rubidium niobate in R3m by HSE06 -> crystal density 5.486 g/cm³, mean nearest-neighbour distance 2.050 Å, a 5.774 Å, c-axis lattice parameter 7.120 Å, ⟨d<sub>NN</sub>⟩ (Rb site, 12-fold coordination) 2.897 Å
Heusler TaNi<sub>2</sub>Ga by r²SCAN -> electronic density of states near the Fermi level (within about 0.2 eV) 0.513 states/eV per atom, average v<sub>F</sub> 3.910 10⁵ m/s
AgBSSe in I212121 by PET-OMat-S (machine-learned potential) -> G<sub>Hill</sub> 27.87 GPa, polycrystalline Young's modulus (Hill) 74.88 GPa, ω<sub>max</sub>(Γ) of the simulation cell 636.5 cm^-1, ν (Hill average) 0.344, v<sub>L</sub> (polycrystal) 4.674 km s⁻¹, aggregate shear-wave velocity V<sub>S</sub> 2.281 km s⁻¹
Bi3 Br4 Lu1 O4 in I4mm by r²SCAN+D3(BJ) -> average volume per atom 20.6 A^3/atom
magnesium scandium carbide MgSc<sub>3</sub>C in Pm-3m by r²SCAN -> ν (Hill average) 0.252, v<sub>L</sub> (polycrystal) 7.423 km s⁻¹, aggregate shear-wave velocity V<sub>S</sub> 4.277 km s⁻¹, Debye characteristic temperature from elastic data 523.7 K
magnesium zirconium nitride MgZrN<sub>2</sub> in R-3m by PET-OMAD-S (machine-learned potential) -> average volume per atom 11.3 A^3/atom
copper(I) tetracyanoborate in P-43m, -4.5% [001] uniaxial strain, lateral dimensions fixed by GW (G₀W₀@LDA) -> calculated direct band gap 5.385 eV
Al3 C2 N1 Ti6 in Cm, +2.4% equibiaxial strain in (010) by r²SCAN -> electronic density of states near the Fermi level (within about 0.4 eV) 0.445 states/eV per atom, elastic strain energy 16.09 meV per atom, average in-plane stress (tensile positive) 7.545 GPa
sodium manganese antimonide NaMnSb in P4/nmm, -1.5% [100] uniaxial strain, lateral dimensions fixed by LDA -> maximum atom-resolved spin moment 4.476 μB [experiment: unstrained NaMnSb (PbFCl type, P4/nmm): ordered moment 4.08 μB (for Mn, extrapolated to 0 K)]
Cd2Hg2SSe2Te in C2 by PET-OMat-S (machine-learned potential) -> G<sub>Hill</sub> 13.87 GPa, polycrystalline Young's modulus (Hill) 37.43 GPa, ω<sub>max</sub>(Γ) of the simulation cell 242.4 cm^-1, mixing energy relative to Cd<sub>4</sub>SSe<sub>2</sub>Te and Hg<sub>4</sub>SSe<sub>2</sub>Te in the I-42m structure 4.511 meV per atom, ν (Hill average) 0.350, v<sub>L</sub> (polycrystal) 3.074 km s⁻¹
Ca2LaBiO6 in C2/m, on the lattice of Ca2LaNbO6 by PBEsol (remark: without LO-TO splitting) -> ω<sub>max</sub>(Γ) 681 cm^-1
barium cadmium sulfide Ba<sub>2</sub>CdS<sub>3</sub> in Immm by HSEsol -> calculated direct band gap 2.783 eV